Simulation summary

- bare W(110), surface W atom (bonded to 10 W, and to C of the adsorbate; level with the adsorbate-free surface's top heavy atom; one of 2 alike) beside intact adsorbed benzaldehyde, coverage 0.88 per nm²: r2SCAN ΔSCF on r2SCAN+rVV10 geometries (remark: its lab check passed, but had no case like this) W 4f7/2 core-level binding energy relative to E_F (calibrated against one experimental peak) 31.19 eV, W 4f7/2 core-level shift with respect to the substrate line -0.20 eV, initial-state component of the W 4f7/2 binding energy shift with respect to the substrate line -0.03 eV, final-state term of ΔE_B(W 4f7/2) relative to the substrate peak -0.17 eV